DFT results

With r²SCAN, we obtain for intermetallic PrIr4Ga [#187] a bulk modulus B of 217 GPa.
Calculations on a MgAu(100)/HfN(100) stack with r2SCAN+rVV10 yield a separation work of 2.14 J/m^2, a d_min (film–substrate) of 2.70 Å and a contact potential of 2.60 eV.
Calculations on CaSO4(010) deposited on cubic C(100) with r2SCAN+rVV10 with HSE06 band edges yield a band offset VBM(film) − VBM(substrate) of -1.87 eV and a band offset CBM(film) − CBM(substrate) of 1.04 eV.
With r2SCAN+rVV10, we obtain for a NaF(100)/Cs2PtC2(11-20) stack a separation work of 0.330 J/m^2, a d_min (film–substrate) of 2.94 Å and an interface dipole of 0.157 eV.
With r2SCAN+rVV10, we obtain for intermetallic Sc6Ni3Bi4 [#115] a shear modulus of 52 GPa and a Young's modulus of 130 GPa.
With r2SCAN+rVV10 with HSE06 band edges, we obtain for Pnma Cr3C2(001) on Fd-3m ZnAl2O4(110) (remark: this method failed a lab check: a barrier's change between two metals on one substrate) an electron barrier height of 2.30 eV and a hole barrier height of 3.74 eV.
With r2SCAN+rVV10, we obtain for a La2O2S(0001)/SnSe(100) (Pnma) stack a separation work of 0.482 J/m^2, a d_min (film–substrate) of 2.25 Å and an interface dipole of -0.765 eV.
Calculations on cubic CdSe(100) deposited on SnSe(010) (Cmcm) with r2SCAN+rVV10 with HSE06 band edges yield a band offset VBM(film) − VBM(substrate) of -0.844 eV and a band offset CBM(film) − CBM(substrate) of 0.0571 eV.